Computed values

Compound, Symmetry, System, Functional, Remark, Result
Al6AsSb5, "Pmm2, no. 25", -, GGA-PBEsol, without LO-TO splitting, highest zone-center phonon 343 cm-1
WCl6 (tungsten chloride), "R-3, no. 148", external pressure of 3 GPa, r2SCAN+D3(BJ), doubtful, electron effective mass 1.10 m_e